First-principles data

crystal & space group & system & functional & result \\
\hline
ScSbO4 & P21/c & - & DD-r²SCANH with spin-orbit coupling & computed E_gap 5.17 eV \\
KYSnS4 & P2_1 & - & HSEsol & high-frequency dielectric constant 4.47; min ω_opt(Γ) 52 cm⁻¹; frequency of the highest optical mode at the Γ point (LO–TO splitting included) 421 cm⁻¹ \\
SrNi2Ge & P6_3/mmc & (10-13) slab, NSP calculation & r2SCAN & γ_surf 1.19 J/m2 \\
HfNbN & P4/mmm & - & PBEsol & E_f -1.24 eV per atom \\
Cu2Ta3NbO11 & P2_1 & - & r²SCAN+U & shear modulus μ 59 GPa; Young's modulus 160 GPa \\
Zr3Nb13 & Pm-3m & - & r2SCAN & incompressibility 150 GPa \\
ZrNb13N & P4/mmm & spin-orbit: if heavy & r²SCAN with the coupling to phonons & r2SCAN electronic specific heat coefficient γ, including any spin-orbit correction 109.39 mJ/(mol K²) \\
BaBOF3 & P2_1/c & - & rev-vdW-DF2 & magnetic moment 0.00 μB per atom \\
delafossite CuInO2 & R-3m & temperature: 300, grain: 50 & HSE06 & κ_L along c at 300 K (HSE06, phonon BTE) 42.03 W m⁻¹ K⁻¹; proportion of κ_lat remaining with grain-boundary scattering in 50 nm grains at 300 K (HSE06 hybrid functional) 32 % \\
AlP & P4_2/mnm & - & time-dependent r²SCAN & energy loss at the strongest EEL peak by time-dependent density functional theory 16.6 eV \\
BaGeF6 & R-3m & - & HSE06 & electron complexity factor (HSE06) 1; m_e* (HSE06, lightest direction) 0.58 m0; HSE06 electron effective mass along the heaviest direction 0.62 m0; assured HSE06 conduction-band complexity factor 1; assured DOS mass m_d* for electrons from HSE06 0.58 m0; smallest HSE06 direct gap between the first and second conduction bands near the band edge (up to 5 eV) 3.36 eV \\
CaBi2 & Cmcm & - & r²SCAN+rVV10 & magnetic moment 0.00 μB per atom \\